Computed values

r2SCAN meta-GGA gives wurtzite AlN with Sr on 25% of the cation sites and Zr on 25% of the cation sites (stress-free, one quasi-random Al24Sr12Zr12N48 cell) a static permittivity perpendicular to c (at fixed strain) of 12.80 and a static permittivity along c (at fixed strain) of 15.98.
HSE06 hybrid DFT gives the vacancy–aluminum complex (V_O–Al_Si) in alpha-quartz SiO2 (charge 0, spin 1/2, about C1 symmetry, nucleus: O with 2 Si at 1.60 to 1.62 Å, 1.6 Å from the atom with the most spin, the lower in isotropic coupling's size of 2 such) (remark: this charge is never the stable one) a net p spin on the atom (in its PAW sphere) of 0.054 electrons.
r2SCAN meta-GGA predicts that polar orthorhombic ZrO2 (space group 29) with cation-site Ca at 3.12% and compensating O vacancies on 1.56% of the O sublattice ((111) film with ε_xx = ε_yy = -1% in the film plane, one quasirandom Zr31CaO63 supercell, monodomain, index 1 for the long axis, index 3 for the polarization direction relative to fluorite) (remark: not checked against measurements) has a piezoelectric constant d33,f of a clamped film (along its normal) of -3.45 pm/V.
PBE0-D3(BJ) on r²SCAN+rVV10 geometries predicts that the reaction Si-O + HF → Si-F + H-O of one molecule with one Si-O bond in a-Al2SiO5 (attack on Si with 4 O ligands, at one bond of length 1.58 Å selected for a low TS, leaving O attached to 1 Si and 1 Al at 142° relative to the bond) (remark: a learned potential made the glass) has a calculated gap of the cell at Γ (before the molecule comes) of 6.47 eV and a calculated gap of the cell at Γ (with the molecule beside it, before it reacts) of 6.51 eV.